According to B2GP-PLYP-D3(BJ)//ωB97X-D3(BJ), dissociative electron attachment to gas-phase IF3 yielding IF2⁻ + F (remark: not checked against measurements) has a thermochemical threshold E_th(0 K) of -1.13 eV.
At the r2SCAN-D4//ωB97X-D3(BJ) level, the gas-phase dissociative electron attachment e⁻ + Ta(NEt)Br3 → TaBr3 + NEt⁻ (remark: not checked against measurements; a ground state's spin is unsure) shows a thermochemical threshold E_th(0 K) of 5.88 eV.
At the r2SCAN-D4//ωB97X-D3(BJ) level, the NbF4⁻ + SiH3⁺ ion-pair channel of gas-phase Nb(SiH3)F4 under electron impact (remark: not checked against measurements) shows a thermochemical threshold E_th(0 K) of 8.81 eV.
According to B2GP-PLYP-D3(BJ)//ωB97X-D3(BJ), O⁻ production by DEA to gas-phase ZrOBr2 with ZrBr2 as the neutral fragment (remark: not checked against measurements) has a thermochemical threshold E_th(0 K) of 6.34 eV.
According to ωB97M-V//ωB97X-D3(BJ), the gas-phase dissociative ionization e⁻ + Hf(MeCp)2Me(OMe) → Hf(MeCp)Me(OMe) + MeCp⁺ + 2 e⁻ (remark: not checked against measurements; a ground state's spin is unsure) has a thermochemical threshold E_th(0 K) of 12.14 eV.
According to CCSD(T)//ωB97X-D3(BJ), electron-impact ion-pair formation from gas-phase CHFCl giving CFCl⁺ and H⁻ (remark: not checked against measurements) has a thermochemical threshold E_th(0 K) of 12.61 eV.
According to B2GP-PLYP-D3(BJ)//ωB97X-D3(BJ), the gas-phase dissociative ionization e⁻ + Ru(Me-amd)2(CO)2 → Ru(Me-amd)2(CO) + CO⁺ + 2 e⁻ (Me-amd: N,N'-dimethylacetamidinato) (remark: not checked against measurements) has a thermochemical threshold E_th(0 K) of 15.98 eV.
According to B2GP-PLYP-D3(BJ)//ωB97X-D3(BJ), the gas-phase dissociative ionization e⁻ + FeCp(SiH3)(CO)2 → FeCp(CO)2 + SiH3⁺ + 2 e⁻ (remark: not checked against measurements; the double hybrid and the other functionals disagree; spin-contaminated) has a thermochemical threshold E_th(0 K) of 11.45 eV.
At the CCSD(T)//ωB97X-D3(BJ) level, dissociative electron attachment to gas-phase (CF3)2CO yielding CF3C(O)CF2⁻ + F (parent molecule: hexafluoroacetone) (remark: not checked against measurements) shows a thermochemical threshold E_th(0 K) of 2.37 eV.
According to B2GP-PLYP-D3(BJ)//ωB97X-D3(BJ), the gas-phase dissociative electron attachment e⁻ + Si(O)HMe → SiHMe⁻ + O (remark: not checked against measurements) has a thermochemical threshold E_th(0 K) of 5.83 eV.
At the PBE0-D3(BJ)//ωB97X-D3(BJ) level, the gas-phase dissociative ionization e⁻ + Ge(NMe2) → Ge + NMe2⁺ + 2 e⁻ (remark: not checked against measurements; an atom's spin-orbit lowering may be too small; a ground state's spin is unsure; the ion is taken intact, though it has a lower isomer) shows a thermochemical threshold E_th(0 K) of 11.82 eV.
According to B2GP-PLYP-D3(BJ)//ωB97X-D3(BJ), the gas-phase ion-pair formation e⁻ + ZnCl(Me-amd) → ZnCl⁻ + Me-amd⁺ (rearranged) + e⁻ (Me-amd: N,N'-dimethylacetamidinato) (remark: not checked against measurements) has a thermochemical threshold E_th(0 K) of 9.82 eV.
According to B2GP-PLYP-D3(BJ)//ωB97X-D3(BJ), the gas-phase dissociative electron attachment e⁻ + La(iPrCp)2 → La(iPrCp) + iPrCp⁻ (remark: not checked against measurements; a ground state's spin is unsure) has a thermochemical threshold E_th(0 K) of 2.70 eV.
According to r2SCAN-D4//ωB97X-D3(BJ), Ni(CO)3⁻ formation through loss of neutral N2 in DEA to gaseous Ni(CO)3(N2) (remark: not checked against measurements) has a thermochemical threshold E_th(0 K) of -0.99 eV.
At the B2GP-PLYP-D3(BJ)//ωB97X-D3(BJ) level, H⁻ production by DEA to gas-phase GeH3(OH) with GeH2(OH) as the neutral fragment (remark: not checked against measurements) shows a thermochemical threshold E_th(0 K) of 2.95 eV.
At the CCSD(T)//ωB97X-D3(BJ) level, dissociative attachment (e + ClO → O + Cl⁻, gas phase) (remark: not checked against measurements) shows a thermochemical threshold E_th(0 K) of -0.92 eV.
At the B2GP-PLYP-D3(BJ)//ωB97X-D3(BJ) level, the gas-phase dissociative ionization e⁻ + Ga(EtCp) → Ga⁺ + EtCp + 2 e⁻ (remark: not checked against measurements) shows a thermochemical threshold E_th(0 K) of 9.61 eV.
At the CCSD(T)//ωB97X-D3(BJ) level, the process GaF2Cl(g) + e⁻ → GaF2(g) + Cl⁺(g) + 2e⁻ (remark: not checked against measurements) shows a thermochemical threshold E_th(0 K) of 17.07 eV.
At the CCSD(T)//ωB97X-D3(BJ) level, the gas-phase dissociative ionization e⁻ + ZrCp(OH) → ZrCp + OH⁺ + 2 e⁻ (remark: not checked against measurements; a ground state's spin is unsure) shows a thermochemical threshold E_th(0 K) of 18.73 eV.
According to PBE0-D3(BJ)//ωB97X-D3(BJ), the gas-phase dissociative ionization e⁻ + SnCl3(OMe) → SnCl3⁺ + OCH3 + 2 e⁻ (remark: not checked against measurements) has a thermochemical threshold E_th(0 K) of 11.52 eV.
At the ωB97M-V//ωB97X-D3(BJ) level, the reaction Y(SiH3)3(g) + e⁻ → Y(SiH3)2(g) + SiH3⁻(g) (remark: not checked against measurements) shows a thermochemical threshold E_th(0 K) of 1.04 eV.
According to CCSD(T)//ωB97X-D3(BJ), electron-impact ion-pair formation from gas-phase MoSF giving MoF⁺ and S⁻ (remark: not checked against measurements; some of this molecule's thresholds have a large triples correction) has a thermochemical threshold E_th(0 K) of 10.65 eV.
According to ωB97M-V//ωB97X-D3(BJ), the gas-phase dissociative electron attachment e⁻ + ZnMe(NSi2H6) → Zn(NSi2H6)⁻ + CH3 (remark: not checked against measurements) has a thermochemical threshold E_th(0 K) of 1.16 eV.
At the r2SCAN-D4//ωB97X-D3(BJ) level, the gas-phase dissociative electron attachment e⁻ + iPr-fmd → (CH3)2CHNCNCH(CH3)2 + H⁻ (parent molecule: the neutral radical of the N,N'-diisopropylformamidinato ligand) (remark: not checked against measurements) shows a thermochemical threshold E_th(0 K) of 0.81 eV.
According to B2GP-PLYP-D3(BJ)//ωB97X-D3(BJ), the gas-phase dissociative ionization e⁻ + GaBr3 → GaBr2 + Br⁺ + 2 e⁻ (remark: not checked against measurements) has a thermochemical threshold E_th(0 K) of 15.16 eV.
According to B2GP-PLYP-D3(BJ)//ωB97X-D3(BJ), the gas-phase dissociative electron attachment e⁻ + InH(NMe2) → In(NMe2) + H⁻ (remark: not checked against measurements) has a thermochemical threshold E_th(0 K) of 0.42 eV.
At the r2SCAN-D4//ωB97X-D3(BJ) level, the process VI2(g) + e⁻ → VI(g) + I⁺(g) + 2e⁻ (remark: not checked against measurements; includes a large, rough spin-orbit shift) shows a thermochemical threshold E_th(0 K) of 13.71 eV.
According to B2GP-PLYP-D3(BJ)//ωB97X-D3(BJ), the gas-phase reaction e + PH → P⁺ + H + 2e (remark: not checked against measurements) has a thermochemical threshold E_th(0 K) of 13.33 eV.
At the PBE0-D3(BJ)//ωB97X-D3(BJ) level, the gas-phase dissociative ionization e⁻ + AlMe(OSiMe3) → AlMe⁺ + OSiMe3 + 2 e⁻ (remark: not checked against measurements) shows a thermochemical threshold E_th(0 K) of 11.84 eV.
At the PBE0-D3(BJ)//ωB97X-D3(BJ) level, the reaction Mo(NH2)3(g) + e⁻ → Mo(NH2)2⁺(g) + NH2(g) + 2e⁻ (remark: not checked against measurements) shows a thermochemical threshold E_th(0 K) of 10.34 eV.
At the ωB97M-V//ωB97X-D3(BJ) level, the gas-phase dissociative ionization e⁻ + SnH2Cl2 → SnHCl2⁺ + H + 2 e⁻ (remark: not checked against measurements) shows a thermochemical threshold E_th(0 K) of 11.25 eV.
At the ωB97M-V//ωB97X-D3(BJ) level, the gas-phase dissociative ionization e⁻ + AlMe2(SH) → AlMe2 + SH⁺ + 2 e⁻ (remark: not checked against measurements) shows a thermochemical threshold E_th(0 K) of 14.67 eV.